Crystal; System; Functional; Remark; Result
a-Si3N4 with an areal density of 4.3 per nm² for NH2 and 4.3 per nm² for NH; "tetrakis(dimethylamido)hafnium adsorbed on a full inhibitor layer of hexafluoroacetylacetone (enol) (bound by Hhfac + NH2* → C5HO2F6* + NH3; 1.7 per nm²), 1.16 nm² cell, gas at 10 Pa"; transition-state theory on optB88-vdW//r²SCAN+rVV10; "not checked against measurements; one patch of a glass that a learned potential made; the slab has a lower form; with estimated vibrations"; log10 of the fractional coverage of physisorbed or chemisorbed intact molecules in equilibrium with the gas at 250 °C, not counting reactions -6.6
bare Ru(0001); "bis(ethylcyclopentadienyl)ruthenium adsorbed on a full inhibitor layer of acetic acid (bound by AcOH → C2H3O2* + ½ H2; 7.6 per nm²), less one molecule per cell,, 1.57 nm² cell, gas at 10 Pa"; transition-state theory on r²SCAN+rVV10; "not checked against measurements; with estimated vibrations"; log10 of the fractional coverage of physisorbed or chemisorbed intact molecules in equilibrium with the gas at 250 °C, not counting reactions -8.9
amorphous Al2O3 with 7.2×10¹⁴ OH/cm²; "MoO2Cl2 adsorbed on a full inhibitor layer of methanesulfonic acid (bound by MeSO3H + OH* → CH3SO3* + H2O; 3.6 per nm²), less one molecule per cell,, 1.11 nm² cell, gas at 10 Pa"; transition-state theory on r²SCAN+rVV10; "not checked against measurements; one patch of a glass that a learned potential made; the slab has a lower form; with estimated vibrations"; log10 of the fractional coverage of physisorbed or chemisorbed intact molecules in equilibrium with the gas at 400 °C, not counting reactions -3.9
amorphous SiO2 with 4.1×10¹⁴ OH/cm²; "MoCl5 adsorbed on a full inhibitor layer of butyl(dimethylamino)dimethylsilane (bound by SiMe2(nBu)(NMe2) + H* → SiC6H15* + C2H7N; 2.1 per nm²), less one molecule per cell,, 1.45 nm² cell, gas at 10 Pa"; transition-state theory on HSE06-D3(BJ)//r²SCAN+rVV10; "not checked against measurements; one patch of a glass that a learned potential made; the slab has a lower form; with estimated vibrations"; log10 of the fractional coverage of physisorbed or chemisorbed intact molecules in equilibrium with the gas at 400 °C, not counting reactions -7.0
amorphous HfO2 with 6.7 OH per nm²; "tetrakis(dimethylamido)hafnium adsorbed on a full inhibitor layer of 2,2,6,6-tetramethyl-3,5-heptanedione (enol) (bound by Hthd + OH* → C11H19O2* + H2O; 1.7 per nm²), 1.19 nm² cell, gas at 10 Pa"; transition-state theory on r²SCAN+rVV10; "not checked against measurements; one patch of a glass that a learned potential made; with estimated vibrations"; log10 of the fractional coverage of physisorbed or chemisorbed intact molecules in equilibrium with the gas at 250 °C, not counting reactions -9.8
clean Mo(110) surface; "Mo(CO)6 adsorbed on a full inhibitor layer of CF3COOH (bound by CF3COOH → C2OF3* + O* + ½ H2; 3.9 per nm²), less one molecule per cell,, 1.54 nm² cell, gas at 10 Pa"; transition-state theory on rev-vdW-DF2//r²SCAN+rVV10; "not checked against measurements; with estimated vibrations"; log10 of the fractional coverage of physisorbed or chemisorbed intact molecules in equilibrium with the gas at 250 °C, not counting reactions -7.7
clean W(110) surface; "bis(tert-butylimido)bis(dimethylamido)molybdenum adsorbed on a full inhibitor layer of acetylacetone (enol) (bound by Hacac → C5H7O2* + ½ H2; 2.7 per nm²), less one molecule per cell,, 1.48 nm² cell, gas at 10 Pa"; transition-state theory on rev-vdW-DF2//r²SCAN+rVV10; "not checked against measurements; the inhibitors move aside, over an unknown barrier; with estimated vibrations"; log10 of the fractional coverage of physisorbed or chemisorbed intact molecules in equilibrium with the gas at 250 °C, not counting reactions -16.8
clean TiN (100) facet; "MoO2Cl2 adsorbed on a full inhibitor layer of 1,2,4-triazole (bound by triazole → C2H2N3* + ½ H2; 5.6 per nm²), less one molecule per cell,, 1.78 nm² cell, gas at 10 Pa"; transition-state theory on rev-vdW-DF2//r²SCAN+rVV10; "not checked against measurements; with estimated vibrations"; log10 of the fractional coverage of physisorbed or chemisorbed intact molecules in equilibrium with the gas at 400 °C, not counting reactions -5.5